YLuO₃ (space group No. 161) by PBE → relative permittivity εr (electronic contribution, averaged over directions) 4.086, n_avg (long-wavelength limit, mean over directions) 2.021, signed birefringence (nε − nω) -0.057
PbAs₂O₆ (space group No. 162) by PBE → relative permittivity εr (electronic contribution, averaged over directions) 4.537, n_avg (long-wavelength limit, mean over directions) 2.130, signed birefringence (nε − nω) -0.015; vs measured: refractive index = 2.2 (mean index, visible light)
ZnGeAsP (space group No. 24) by PBE (remark: doubtful) → relative permittivity εr (electronic contribution, averaged over directions) 14.59, n_avg (long-wavelength limit, mean over directions) 3.820
AlBN2 (space group R3m) by PBEsol → relative permittivity εr (electronic contribution, averaged over directions) 4.884, n_avg (long-wavelength limit, mean over directions) 2.210, signed birefringence (nε − nω) -0.014